DFT results

Calculations on an O atom (bonded to 2 In and 1 Ga at 1.91 to 2.12 Å) in low-density amorphous structure of InGaZnO4 at 4.75 grams per cubic centimetre (quenched structure 8, no defects) with HSE06 on r²SCAN geometries (remark: such values missed their lab check; a learned potential made the glass) yield a quadrupole coupling C_Q of ¹⁷O of 6.15 MHz.